Computed values

crystal; symmetry; theory; result
IrB; P4/nmm; r2SCAN meta-GGA; "mean Bader charge (Ir) -0.42 e; mean Bader charge (B) 0.42 e"
DyS2; P4/nmm; r2SCAN meta-GGA; "elastic constant (C11) 174 GPa; elastic constant (C12) 74.5 GPa; elastic constant (C13) 53.4 GPa; elastic constant (C33) 189 GPa; elastic constant (C44) 51.7 GPa; elastic constant (C66) 31.1 GPa"
Co5Pt; P4/mmm; r2SCAN meta-GGA; "interband ε2 (0.5 eV) 69; interband ε2 (0.75 eV) 52; interband ε2 (1 eV) 44; interband ε2 (1.25 eV) 33; interband ε2 (1.5 eV) 25; interband ε2 (2 eV) 20"
YRh2Pd3; Cmmm; r2SCAN meta-GGA; resistivity times mean free path along worst axis 14.0 ×10⁻¹⁶ Ω m²
B2S3; Cc; r2SCAN + SOC; "valence spin splitting 9 meV; conduction spin splitting 2 meV"
NaHgBr3; P-1; r2SCAN+rVV10; "mean Bader basin volume (Na) 9.8 Å³; mean Bader basin volume (Hg) 22.9 Å³; mean Bader basin volume (Br) 38.7 Å³"
NiRh2Sn4; C2/m; r2SCAN meta-GGA; "permittivity at 633 nm (ε1) -0.55; permittivity at 633 nm (ε2) 19"
In2HfF6; P-3m1; r2SCAN+rVV10; "electrons per atom (filled shells, F 2p) 5.6; band centre from the valence band top (filled shells, F 2p) -4.43 eV"